Calculated properties

With r²SCAN+rVV10, we obtain for Pd2LaBaSb2 in P-3m1 an interband ε2 (3 eV) of 8.5 and an interband ε2 (5 eV) of 7.2.